Computed values

* YMgSi (No. 194): r2SCAN, with independent particles film's extinction coefficient k at 365 nm 2.47, film's refractive index n at 365 nm 2.72